DFT results

With GGA-PBE, we obtain for TaNbVN3 (space group #38) a density of states within about 0.4 eV of the Fermi level of 0.161 states/eV per atom.
With MS2, we obtain for ordered PdSi0.75Ge0.25 (space group #6) (remark: doubtful: it includes the strain energy of another functional's geometry) a formation energy of -0.5 eV per atom.
Calculations on a (001) slab of β-zirconium monosilicide (space group #63) (5.7 Å film) with LDA (remark: doubtful: it includes the strain energy of another functional's geometry) yield a surface energy of 2.1 J/m².
Calculations on a sheet of LiCuBr2 (space group P-4m2) (2 layers) with SevenNet-l3i5+D3(BJ) (machine-learned potential) yield a cleavage energy of 0.3 J/m².